{"compound": "Sr₂Cd₂SbAsF₂", "space_group": "R3m, rhombohedral", "method": "HSE06 with spin-orbit coupling where it matters, averaged at 300 K, over all directions", "mean hole mass in HSE06 [mₑ]": 0.30}